First-principles data

HSE06 ΔSCF on r2SCAN+rVV10 geometries predicts that a Xe atom (no bond to the surface) of reacted XeF2 (split into Xe (with no bond to the surface) and 2 × F (on Ge)) on OH/H-terminated Ge(100)-(2×1) (one of each per dimer, all OH on the same side of the dimer row) (adsorbate coverage of 0.78 per nm²) (remark: its lab check passed, but had no case like this; other products may be lower) has a BE(Xe 3d5/2) relative to E_vac of the surface prior to adsorption (single-line experimental calibration) of 675.09 eV.

r2SCAN ΔSCF on r2SCAN+rVV10 geometries predicts that a Xe atom (bonded to Al of the surface) of reacted XeF2 (split into Xe (on Al) and 2 × F (on Al)) on bare AlN(10-10) (coverage 1.08 per nm²) (remark: its lab check passed, but had no case like this; other products may be lower) has a BE(Xe 3d5/2) relative to E_vac of the surface prior to adsorption (single-line experimental calibration) of 675.62 eV.